According to PBEsol ΔSCF on r2SCAN+rVV10 geometries, a surface Zn atom (bonded to 3 O, and to O of the adsorbate; 1.6 Å below the adsorbate-free surface's top heavy atom) beside intact adsorbed MeOH on clean amorphous InGaZnO4 (adsorbed at an areal density of 0.86/nm²) (remark: its lab check passed, but had no case like this; one small patch, and a learned potential made the glass; its calibration, in a metal, may not carry over) has a core-level Zn 2p3/2 binding energy (from the vacuum level of the adsorbate-free surface, calibrated to one measured line) of 1027.35 eV.
According to r2SCAN ΔSCF on r2SCAN+rVV10 geometries, a surface Zn atom (bonded to 3 O, and to Cl of the adsorbate; 1.4 Å below the adsorbate-free surface's top heavy atom) beside the adsorbed product of the step O-H* + AlCl3 → O-AlCl2* + HCl on hydroxylated wurtzite ZnO(0001) surface with 5.6 OH per nm² in bridge sites (adsorbed at an areal density of 0.92/nm²) (remark: its lab check passed, but had no case like this; the slab has an unscreened polarization field; the slab's own field lowers the top's lines by roughly 0.2 eV against the substrate's; its calibration, in a metal, may not carry over; the product may have lower forms) has a core-level Zn 2p3/2 binding energy (from the vacuum level of the adsorbate-free surface, calibrated to one measured line) of 1024.51 eV.